MACE-MPA-0 (machine-learned potential) run on Mo3Se4 (R-3), nitrogen replacing selenium (N_Se) (3-fold site), 1/16 substitution finished: substitution energy E_sub = 1.28 eV